compound, case, functional, remark, valence band maximum below the vacuum level [eV]
MnNiS4, sheet, HISS, doubtful, 6.21